{"formula": "half-Heusler LuNiSb", "sg": "F-43m", "xc": "r2SCAN", "average QTAIM atomic volume of Lu [Å³]": 14.9, "average QTAIM atomic volume of Ni [Å³]": 16.5, "average QTAIM atomic volume of Sb [Å³]": 29.0}
{"formula": "rubidium cadmium tin phosphide (Rb2Cd3SnP4)", "sg": "Cm, No. 8", "xc": "r2SCAN+rVV10", "average QTAIM atomic volume of Rb [Å³]": 28.0, "average QTAIM atomic volume of Cd [Å³]": 21.7, "average QTAIM atomic volume of Sn [Å³]": 23.1, "average QTAIM atomic volume of P [Å³]": 30.9}
{"formula": "Ba4Nb2TeO12", "sg": "R3m, No. 160", "xc": "r2SCAN", "average QTAIM atomic volume of Ba [Å³]": 21.8, "average QTAIM atomic volume of Nb [Å³]": 9.4, "average QTAIM atomic volume of Te [Å³]": 8.7, "average QTAIM atomic volume of O [Å³]": 13.4}
{"formula": "yttrium vanadium tin germanide (YV6Sn2Ge4)", "sg": "P6/mmm, No. 191", "xc": "r2SCAN", "average QTAIM atomic volume of Y [Å³]": 14.2, "average QTAIM atomic volume of V [Å³]": 11.9, "average QTAIM atomic volume of Sn [Å³]": 22.2, "average QTAIM atomic volume of Ge [Å³]": 21.1}
{"formula": "C12H12N6O2", "sg": "P21/c, No. 14", "xc": "r2SCAN+rVV10", "average QTAIM atomic volume of C [Å³]": 8.5, "average QTAIM atomic volume of H [Å³]": 6.0, "average QTAIM atomic volume of O [Å³]": 12.6, "average QTAIM atomic volume of N [Å³]": 15.1}
{"formula": "Ag-Au-In compound Ag5Au5In", "sg": "P-1, No. 2", "xc": "r2SCAN", "average QTAIM atomic volume of Ag [Å³]": 17.2, "average QTAIM atomic volume of Au [Å³]": 19.8, "average QTAIM atomic volume of In [Å³]": 17.9}
{"formula": "TiWFe4", "sg": "F-43m", "xc": "r2SCAN", "average QTAIM atomic volume of Ti [Å³]": 9.8, "average QTAIM atomic volume of W [Å³]": 18.5, "average QTAIM atomic volume of Fe [Å³]": 12.3}
{"formula": "Sc2Ir4AlSi3", "sg": "P-4m2", "xc": "r2SCAN", "average QTAIM atomic volume of Sc [Å³]": 11.2, "average QTAIM atomic volume of Ir [Å³]": 25.5, "average QTAIM atomic volume of Al [Å³]": 5.4, "average QTAIM atomic volume of Si [Å³]": 10.1}
{"formula": "W-Ni-Pt compound WNiPt", "sg": "Imm2, No. 44", "xc": "r2SCAN", "average QTAIM atomic volume of W [Å³]": 13.4, "average QTAIM atomic volume of Ni [Å³]": 11.0, "average QTAIM atomic volume of Pt [Å³]": 16.9}
{"formula": "Ac2AgP2O", "sg": "C2/m", "xc": "r2SCAN", "average QTAIM atomic volume of Ac [Å³]": 23.8, "average QTAIM atomic volume of Ag [Å³]": 22.3, "average QTAIM atomic volume of P [Å³]": 27.1, "average QTAIM atomic volume of O [Å³]": 15.0}
{"formula": "lithium lead zirconium fluoride (Li2PbZrF8)", "sg": "I-4, No. 82", "xc": "r2SCAN", "average QTAIM atomic volume of Li [Å³]": 3.2, "average QTAIM atomic volume of Pb [Å³]": 19.7, "average QTAIM atomic volume of Zr [Å³]": 9.3, "average QTAIM atomic volume of F [Å³]": 14.3}
{"formula": "Ca-Ag-Bi compound Ca4Ag3Bi8", "sg": "P-4m2, No. 115", "xc": "r2SCAN+rVV10", "average QTAIM atomic volume of Ca [Å³]": 14.9, "average QTAIM atomic volume of Ag [Å³]": 23.4, "average QTAIM atomic volume of Bi [Å³]": 36.1}